Simulation summary

[PBEsol on rescaled r2SCAN geometries] Rh (Fm-3m, #225), self-supporting film (orientation (110), thickness 1.21 nm), 9 atomic layers thick, top surface covered by an ordered fluorine overlayer at 9.8 atoms nm⁻² (remark: functionals differ widely on its moments): largest atomic magnetic moment = 0.00 μB
[r2SCAN] HfN (Fm-3m, #225), unsupported nanowire of diameter 0.43 nm with its axis along [110], made, Hf2N2 per period, 4 atoms in total (remark: magnetic here, unlike the bulk, perhaps spuriously): largest atomic magnetic moment = 0.34 μB, lowest atomic magnetic moment (negative if opposed to the largest) = -0.34 μB, net sum of the atomic magnetic moments (per 4-atom cell) = 0.00 μB
[RPBE on rescaled r2SCAN geometries] Os2Al3 (I4/mmm, #139), self-supporting film (orientation (101), thickness 1.88 nm), atomic layers: 31, termination: Al on both faces, as-cut spacing to next Al layer: 0.59 Å (remark: functionals differ widely on its moments): largest atomic magnetic moment = 0.22 μB, lowest atomic magnetic moment (negative if opposed to the largest) = 0.00 μB, net sum of the atomic magnetic moments (per 31-atom cell) = 0.54 μB
[RPBE on rescaled r2SCAN geometries] CoSi (P213, #198), self-supporting film (orientation (110), thickness 0.62 nm), 12 atomic planes, Si termination top and bottom (termination plane 0.58 Å above the next Co/Si plane), top face covered by 3.7 Cl/nm² in an ordered layer (remark: functionals differ widely on its moments): largest atomic magnetic moment = 0.46 μB, lowest atomic magnetic moment (negative if opposed to the largest) = -0.01 μB, net sum of the atomic magnetic moments (per 17-atom cell) = 1.47 μB